First-principles data

Task: estimate the r2SCAN+rVV10 result for BaTe2 (C2/c).
Answer: rate of change of the band gap with pressure -5.0 meV/GPa, calculated band gap volume deformation potential 0.13 eV, calculated slope of the minimum direct gap vs. ln(V/V0) 0.48 eV and inverse volume compressibility 26.7 GPa

Q: What does r²SCAN give for type-VIII clathrate elemental silicon?
A: The rate of change of the band gap with pressure is -10.1 meV/GPa, the calculated band gap volume deformation potential is 0.87 eV, the calculated slope of the minimum direct gap vs. ln(V/V0) is 0.51 eV and the inverse volume compressibility is 86.6 GPa.
Measurements on Si (Fd-3m) find a pressure slope of the gap of -14.1 meV/GPa (indirect). Measurements on Si (diamond, Fd-3m) find a bulk modulus of 97.83 GPa (single crystal, from stiffness constants).

Q: What does r2SCAN+U give for orthorhombic Cs2VF6 (Cmcm)?
A: The rate of change of the band gap with pressure is -6.4 meV/GPa, the calculated band gap volume deformation potential is 0.17 eV, the calculated slope of the minimum direct gap vs. ln(V/V0) is 0.17 eV, the logarithmic volume derivative of the magnetic moment is 0.02 and the inverse volume compressibility is 26.7 GPa.

Q: What does r²SCAN give for orthorhombic potassium barium orthophosphate (KBaPO4) (Pnma)?
A: The rate of change of the band gap with pressure is 101 meV/GPa, the calculated band gap volume deformation potential is -6.15 eV, the calculated slope of the minimum direct gap vs. ln(V/V0) is -6.06 eV and the inverse volume compressibility is 61.0 GPa.

Task: estimate the r2SCAN+rVV10 result for C8H20Br2N2 (P21/c).
Answer: rate of change of the band gap with pressure 193 meV/GPa, calculated band gap volume deformation potential -3.42 eV, calculated slope of the minimum direct gap vs. ln(V/V0) -3.67 eV and inverse volume compressibility 17.7 GPa

Q: What does r²SCAN give for cubic Ag3Ge5P6 (I-43m)?
A: The rate of change of the band gap with pressure is -17.6 meV/GPa, the calculated band gap volume deformation potential is 1.30 eV, the calculated slope of the minimum direct gap vs. ln(V/V0) is 1.57 eV and the inverse volume compressibility is 73.5 GPa.

Task: estimate the r²SCAN result for monoclinic Li2In2GeS6 (Cc).
Answer: rate of change of the band gap with pressure -43.4 meV/GPa, calculated band gap volume deformation potential 1.25 eV, calculated slope of the minimum direct gap vs. ln(V/V0) 1.25 eV and inverse volume compressibility 28.7 GPa

Task: estimate the r²SCAN result for rhombohedral strontium titanium trioxide (SrTiO3) (R-3).
Answer: rate of change of the band gap with pressure 16.2 meV/GPa, calculated band gap volume deformation potential -2.05 eV, calculated slope of the minimum direct gap vs. ln(V/V0) -1.94 eV and inverse volume compressibility 127 GPa
Experiment gives SrTiO3 (cubic perovskite, Pm-3m) a bulk modulus of 174 GPa (adiabatic).